Calculated properties

Cs2GaP [P-62m] | DFT-r2SCAN | volumetric mass density: 3.58 g/cm^3 | formation energy with respect to competing phases: 196 meV/atom | E_coh per atom: 2.18 eV atom⁻¹ | DOS(EF): 0.44 per eV per atom